Computed values

Formula  Symmetry  Theory  Remark  ΔH_mix relative to SrBrI (C2/m) and SrClI (C2/m) [meV atom⁻¹]
BrClI₂Sr₂  Cm  LDA  doubtful: it includes the strain energy of another functional's geometry  23.44
BrCl₃I₄Sr₄  P1  PET-OMat-S (machine-learned potential)  doubtful: it includes the strain energy of another functional's geometry  9.592